DFT results

- Mg4GeSiO8 (P3m1): PBEsol+D3(BJ) energy of formation -2.66 eV per atom